{"compound": "amorphous In-Zn mixed oxide with a molar In-to-Zn ratio of 1:1", "system": "In atom (with a share of the trapped electrons; neighbours O at 2.06, 2.23, 2.24 and 2.26 Å; nearest metal Zn at 2.73 Å; 4.39 Å from the defect) at interstitial H (charge -1; as a hydroxyl; nearest metals Zn at 2.4 Å, Zn at 2.5 Å, In at 2.5 Å, In at 2.6 Å and In at 2.7 Å)", "method": "r2SCAN", "remark": "such values missed their lab check, which had only other elements; a learned potential made the glass; it may ionize in a larger cell; metals trap two of the electrons, and in HSE06 such forms are almost never as stable as charge +1; includes a lasting rearrangement of the glass", "quadrupole coupling C_Q of ¹¹⁵In [MHz]": -230, "field-gradient asymmetry η": 0.55}
{"compound": "a-InGaZnO4 model prepared by cooling at 270 K/ps", "system": "In atom (with a share of the trapped electrons; neighbours O at 2.07, 2.17 and 2.43 Å; nearest metal Zn at 2.87 Å; 2.94 Å from the defect) at an O vacancy holding one H (charge -1; as H on metal; the missing O was bonded to 1 In, 1 Ga and 2 Zn; nearest metals Ga at 1.9 Å, Zn at 2.4 Å, Zn at 2.5 Å, In at 2.9 Å and Ga at 3.4 Å)", "method": "r2SCAN", "remark": "such values missed their lab check, which had only other elements; a learned potential made the glass; it may ionize in a larger cell; metals trap two of the electrons, and in HSE06 such forms are almost never as stable as charge +1", "quadrupole coupling C_Q of ¹¹⁵In [MHz]": -435, "field-gradient asymmetry η": 0.84}